[r2SCAN shifted to the HSE06 gap] tetragonal InSb4F13 (#82): refractive index at 589 nm (across c) = 1.75, refractive index at 589 nm (along c) = 1.78